Formula	Space group	Functional	Energy of mixing from VPt3 and VPd3 in the Pm-3m structure [meV/atom]	Poisson's ratio (Hill average)	Longitudinal speed of sound in a polycrystal [km/s]	Transverse speed of sound in a polycrystal [km/s]	Elastic Debye temperature [K]
PtPd5V2	#139	DFT (PBEsol)	-10.68	0.304	5.432	2.883	396.3